DFT results

We ran ωB97M-V//r²SCAN+rVV10 on WCl5 on the bare (101) surface of anatase TiO2 (molecular adsorption, coverage 0.86 nm⁻²) (remark: not checked against measurements) and found that its adsorption energy (negative if bound) is -2.32 eV. When AlMe3-adsorbed Si(110) slab with one H atom on each top Si atom (molecular adsorption, coverage 0.80 nm⁻²) is calculated with CCSD(T)-corrected RPA+rSE//r²SCAN+rVV10 (remark: not checked against measurements; counts from the monomer, though the vapour can be largely dimers), the adsorption energy (negative if bound) is -0.41 eV. We ran RPBE//rev-vdW-DF2 on O2(ads) on Mo5Si3(110) with Si termination (remark: the same calculation in rev-vdW-DF2 missed its lab check; some starts fell apart, so it may be short-lived) and found that its adsorption energy E_ads (negative = bound) is -2.19 eV and its ΔE_f [H2O(g)/H2(g) reference] is 2.53 eV. We ran RPBE-D3//r²SCAN+rVV10 on HBr adsorbed on bare InP(110) (coverage 0.68 per nm², intact) (remark: the same calculation in r2SCAN+rVV10 missed its lab check; at best metastable, as a reacted form is lower in r2SCAN+rVV10) and found that its adsorption energy (negative if bound) is -0.32 eV. We ran ωB97M-V//r²SCAN+rVV10 on amorphous HfO2 bearing 6.7 OH per nm², with adsorbed H2Se (molecular adsorption, coverage 0.84 nm⁻²) (remark: not checked against measurements; one small patch, and a learned potential made the glass) and found that its adsorption energy (negative if bound) is -0.65 eV. We ran RPBE-D3//r²SCAN+rVV10 on iPrOH adsorbed on α-cristobalite SiO2(101) with 2.4 OSiMe3 and 2.4 OH per nm² (molecular adsorption, coverage 0.61 nm⁻²) (remark: not checked against measurements; one of several forms of this termination) and found that its adsorption energy (negative if bound) is -0.69 eV. When H2O on GaN(0001) covered by Cl at three-quarters of a monolayer, counted per top Ga atom (molecular adsorption, coverage 0.95 nm⁻²) is calculated with HSE06-D3//r²SCAN+rVV10 (remark: not checked against measurements; distant slab atoms move, so it may depend on the cell's size; the slab has an unscreened polarization field), the adsorption energy (negative if bound) is -1.01 eV. When Ru(EtCp)2 adsorbed on bare Si0.5Ge0.5(100), with buckled dimers (p(2×2)) (molecular adsorption, coverage 0.82 nm⁻²) is calculated with ωB97M-V//r²SCAN+rVV10 (remark: the same calculation in r2SCAN+rVV10 missed its lab check; partly dissociated, with a bond stretched by over 18%; one random arrangement of the alloy), the adsorption energy (negative if bound) is -1.18 eV. When atomic O adsorbed on bare Cu2O(111) (coverage 0.81 per nm²) is calculated with rev-vdW-DF2//r²SCAN+rVV10 (remark: not checked against measurements; the gap nearly closes, so it's sensitive to the cell and method; the surface is metastable, as it has a lower form; a bond of the surface opens), the adsorption energy (negative if bound) is -4.27 eV and the adsorption energy relative to ½ O2 is -1.19 eV. When tricarbonyl(2,3-dimethylbutadiene)ruthenium adsorbed on β-Si3N4(0001) with 6.0 NH2 and 6.0 NH per nm² (coverage 0.67 per nm², intact) is calculated with r²SCAN+rVV10 (remark: not checked against measurements), the adsorption energy (negative if bound) is -0.61 eV. When Cu(hfac)(vtms) adsorbed on Cu(111) (hfac: hexafluoroacetylacetonate, vtms: vinyltrimethylsilane, SiC5H12) is calculated with RPBE//rev-vdW-DF2 (remark: the same calculation in rev-vdW-DF2 missed its lab check), the adsorption energy E_ads (negative = bound) is 0.81 eV and the formation energy (against Cu(s), CH4(g), SiH4(g), H2O(g), HF(g) and H2(g)) is 15.94 eV. We ran RPBE//rev-vdW-DF2 on Al(CH3)3 on CH3-precovered Rh(111) (3.0 CH3/nm²) (in-plane cell area 1.01 nm²) (remark: the same calculation in rev-vdW-DF2 missed its lab check on clean surfaces; the search may have missed a lower arrangement of the layer) and found that its adsorption energy E_ads (negative = bound) is -0.92 eV and its change in E_ads with respect to the pristine surface (positive = less strongly bound) is -0.06 eV. We ran r²SCAN+rVV10 on ZrCl4 adsorbed on the clean β-Mo2N(001) surface (molecular adsorption, coverage 0.69 nm⁻²) (remark: this method missed its lab check; the surface is metastable, as it has a lower form) and found that its adsorption energy (negative if bound) is -4.34 eV. We ran RPBE-D3//r²SCAN+rVV10 on SiH3(NMe2) adsorbed on a free monolayer of WS2 (molecular adsorption, coverage 0.72 nm⁻²) (remark: not checked against measurements) and found that its adsorption energy (negative if bound) is -0.51 eV. When SiH3I on Si-terminated tetragonal WSi2(112) is calculated with r²SCAN+rVV10//rev-vdW-DF2 (remark: the same calculation in rev-vdW-DF2 missed its lab check), the adsorption energy E_ads (negative = bound) is -0.52 eV and the E_form (ref. SiH4(g), HI(g), H2(g)) is -1.22 eV. When atomic I adsorbed on N-terminated ε-TaN(10-11) is calculated with RPBE//rev-vdW-DF2 (remark: the same calculation in rev-vdW-DF2 missed its lab check), the adsorption energy E_ads (negative = bound) is -3.20 eV and the ΔE_f [HI(g)/H2(g) reference] is -2.17 eV.